According to rSCAN, VWSe4 (P-6m2) has a density of states within about 0.2 eV of the Fermi level of 0.098 states/eV per atom, a spin polarisation near the Fermi level of -46.10 % and a largest spin moment on one atom of 1.034 μB.
At the PBE+D3(BJ) level, Hf3ZrS7Se (Cm) shows an energy of formation of -1.64 eV per atom.